Computed values

Task: estimate the MACE-MPA-0 (machine-learned potential) result for La3ScTi5Ga6 [F222].
Answer: Hill shear modulus 15.14 GPa, Hill-averaged Young's modulus 41.92 GPa, Voigt-Reuss-Hill Poisson ratio ν_VRH 0.384, polycrystalline longitudinal sound velocity 3.794 km/s, isotropic aggregate VS 1.644 km/s and Debye temperature from elastic constants 196.9 K

Q: What does EAM (force field) give for tetragonal Ta3Mo4 [No. 107]?
A: The Hill shear modulus is 93.62 GPa, the Hill-averaged Young's modulus is 246.9 GPa, the relative total energy (I4/mmm phase taken as zero) is 17.54 meV/atom, the Voigt-Reuss-Hill Poisson ratio ν_VRH is 0.318, the polycrystalline longitudinal sound velocity is 5.140 km/s and the isotropic aggregate VS is 2.653 km/s.

Task: estimate the PBEsol result for tetragonal AgZn2AlTe4 [No. 121].
Answer: Hill shear modulus 20.77 GPa, Hill-averaged Young's modulus 54.74 GPa, C11 68.12 GPa, C12 40.68 GPa and C13 41.62 GPa

Task: estimate the PET-OMat-S (machine-learned potential) result for trigonal AuIn2SnBi [No. 156].
Answer: Hill shear modulus 9.05 GPa, Hill-averaged Young's modulus 25.26 GPa, C11 50.55 GPa, C12 36.49 GPa, C13 33.87 GPa and C33 54.49 GPa

Task: estimate the PET-OMat-S (machine-learned potential) result for orthorhombic Cu5Fe [No. 65].
Answer: Hill shear modulus 46.62 GPa, Hill-averaged Young's modulus 125.9 GPa, Voigt-Reuss-Hill Poisson ratio ν_VRH 0.351, polycrystalline longitudinal sound velocity 4.826 km/s, isotropic aggregate VS 2.314 km/s and Debye temperature from elastic constants 339.6 K

Q: What does MACE-MPA-0 (machine-learned potential) give for tetragonal Ta4Ni [No. 87]?
A: The Hill shear modulus is 40.60 GPa, the Hill-averaged Young's modulus is 113.4 GPa, the C11 is 234.8 GPa, the C12 is 157.6 GPa, the C13 is 163.4 GPa and the C33 is 215.8 GPa.

Q: What does PET-MAD-S 1.6+D3(BJ) (machine-learned potential) give for orthorhombic MgCdHgS3 [No. 20]?
A: The Hill shear modulus is 15.03 GPa, the Hill-averaged Young's modulus is 41.58 GPa, the Voigt-Reuss-Hill Poisson ratio ν_VRH is 0.383, the polycrystalline longitudinal sound velocity is 4.006 km/s, the isotropic aggregate VS is 1.744 km/s and the Debye temperature from elastic constants is 202.6 K.

Q: What does SevenNet-0+D3(BJ) (machine-learned potential) give for triclinic C32H26N2O4 [No. 2] (remark: doubtful: it relaxed to a cell whose proportions differ from the given one's by over 8%)?
A: The Hill shear modulus is 5.65 GPa, the Hill-averaged Young's modulus is 15.34 GPa and the Voigt-Reuss-Hill Poisson ratio ν_VRH is 0.357.

Task: estimate the MACE-MPA-0 (machine-learned potential) result for Ta2NbRe4 [C2/m].
Answer: Hill shear modulus 122.0 GPa, Hill-averaged Young's modulus 325.9 GPa, Voigt-Reuss-Hill Poisson ratio ν_VRH 0.335, polycrystalline longitudinal sound velocity 5.284 km/s, isotropic aggregate VS 2.630 km/s and Debye temperature from elastic constants 347.8 K

Task: estimate the PBEsol result for rhombohedral SrPdF6 [No. 148].
Answer: Hill shear modulus 9.44 GPa, Hill-averaged Young's modulus 23.59 GPa, C11 25.37 GPa, C12 3.69 GPa and C13 13.35 GPa

Q: What does EAM (force field) give for CoPt2Cu3 [Pmmm]?
A: The Hill shear modulus is 47.64 GPa, the Hill-averaged Young's modulus is 130.3 GPa, the Voigt-Reuss-Hill Poisson ratio ν_VRH is 0.368, the polycrystalline longitudinal sound velocity is 3.976 km/s, the isotropic aggregate VS is 1.819 km/s and the Debye temperature from elastic constants is 264.4 K.

Q: What does PBEsol give for tetragonal Ca4PSe2Cl [No. 139]?
A: The Hill shear modulus is 31.65 GPa, the Hill-averaged Young's modulus is 77.66 GPa, the C11 is 117.8 GPa, the C12 is 18.94 GPa and the C13 is 19.03 GPa.

Task: estimate the PBEsol result for trigonal CaZrTeO6 [No. 149].
Answer: Hill shear modulus 46.90 GPa, Hill-averaged Young's modulus 121.6 GPa, C11 226.9 GPa, C12 116.2 GPa and C13 54.45 GPa

Task: estimate the SevenNet-0 (machine-learned potential) result for tetragonal FeAg8 [No. 139].
Answer: Hill shear modulus 15.32 GPa, Hill-averaged Young's modulus 43.60 GPa, C11 122.4 GPa, C12 77.47 GPa, C13 88.15 GPa and C33 99.30 GPa

Task: estimate the PET-MAD-S 1.6 (machine-learned potential) result for rhombohedral Cd2Hg2SSe3 [No. 160].
Answer: Hill shear modulus 13.72 GPa, Hill-averaged Young's modulus 37.72 GPa, C11 73.05 GPa, C12 40.00 GPa, C13 36.50 GPa and C33 78.27 GPa

Task: estimate the PET-OMat-S (machine-learned potential) result for monoclinic HfTi2Si3 [No. 15].
Answer: Hill shear modulus 87.52 GPa, Hill-averaged Young's modulus 219.2 GPa, energy relative to the C2 ordering -0.648 meV/atom, Voigt-Reuss-Hill Poisson ratio ν_VRH 0.253, polycrystalline longitudinal sound velocity 6.481 km/s and isotropic aggregate VS 3.729 km/s

Q: What does PET-MAD-S 1.6 (machine-learned potential) give for tetragonal Y3ZnGa2 [No. 139] (I4/mmm order with 67% unlike pairs)?
A: The Hill shear modulus is 30.57 GPa, the Hill-averaged Young's modulus is 78.73 GPa, the maximum phonon frequency at Γ (simulation cell) is 181.2 cm-1, the energy relative to the P4/mmm ordering is -16.89 meV/atom, the Voigt-Reuss-Hill Poisson ratio ν_VRH is 0.288 and the polycrystalline longitudinal sound velocity is 4.220 km/s.

Q: What does MACE-MPA-0 (machine-learned potential) give for Zn7InN2 [P4/mmm]?
A: The Hill shear modulus is 8.74 GPa, the Hill-averaged Young's modulus is 25.25 GPa, the C11 is 91.74 GPa, the C12 is 79.37 GPa, the C13 is 59.13 GPa and the C33 is 109.2 GPa.

Task: estimate the EAM (force field) result for tetragonal Fe3Ni5 [No. 123].
Answer: Hill shear modulus 62.40 GPa, Hill-averaged Young's modulus 164.3 GPa, C11 269.6 GPa, C12 47.17 GPa, C13 133.3 GPa and C33 179.2 GPa

Q: What does r2SCAN give for trigonal Rb2PdNiH6 [No. 164]?
A: The Hill shear modulus is 13.66 GPa, the Hill-averaged Young's modulus is 35.30 GPa, the C11 is 38.67 GPa, the C12 is 14.61 GPa and the C13 is 6.89 GPa.

Q: What does PET-OMat-S (machine-learned potential) give for tetragonal MnFe2In [No. 123]?
A: The Hill shear modulus is 45.37 GPa, the Hill-averaged Young's modulus is 118.7 GPa, the C11 is 136.8 GPa, the C12 is 122.4 GPa, the C13 is 67.71 GPa and the C33 is 143.9 GPa.

Task: estimate the SevenNet-l3i5 (machine-learned potential) result for trigonal Au7Ni2 [No. 162].
Answer: Hill shear modulus 8.93 GPa, Hill-averaged Young's modulus 26.09 GPa, C11 166.2 GPa, C12 120.4 GPa, C13 89.00 GPa and C33 117.0 GPa

Q: What does PBEsol give for tetragonal CaFeNiSi2 [No. 119]?
A: The Hill shear modulus is 82.46 GPa, the Hill-averaged Young's modulus is 201.9 GPa, the C11 is 225.7 GPa, the C12 is 79.80 GPa, the C13 is 75.58 GPa and the C33 is 189.3 GPa.

Q: What does SevenNet-l3i5 (machine-learned potential) give for cubic Mo2CrMn [No. 225]?
A: The Hill shear modulus is 68.61 GPa, the Hill-averaged Young's modulus is 184.8 GPa, the C11 is 276.0 GPa, the C12 is 163.7 GPa, the C44 is 78.45 GPa and the Voigt-Reuss-Hill Poisson ratio ν_VRH is 0.347.